Calculated properties

- bixbyite diindium trioxide (Ia-3), Co dopant on an In site (Co_In), charge +1, spin 1/2, on the In site with 6 O at a mean 2.18 Å, about S6 symmetry, nucleus: In with 6 O at 2.17 to 2.21 Å, 5.07 Å from the atom with the most spin, mean of 6 alike: HSE06 (remark: the isotropic part lacks core polarization) smallest-magnitude principal value of the ¹¹⁵In hyperfine tensor 2.27 MHz, ¹¹⁵In A-tensor principal component (middle in magnitude) 2.42 MHz, A(¹¹⁵In) principal value (largest in magnitude) 2.75 MHz
- indium gallium zinc oxide (P2/m), Al dopant on a Ga site complexed with an O self-interstitial (Al_Ga–O_i), Ga and Zn ordered in rows, charge +1, spin 1/2, about Cs symmetry, nucleus: In with 6 O at 2.13 to 2.36 Å, 2.36 Å from the atom with the most spin: HSE06 (remark: the isotropic part lacks core polarization) smallest-magnitude principal value of the ¹¹⁵In hyperfine tensor -12.1 MHz, ¹¹⁵In A-tensor principal component (middle in magnitude) -12.2 MHz, A(¹¹⁵In) principal value (largest in magnitude) -13.9 MHz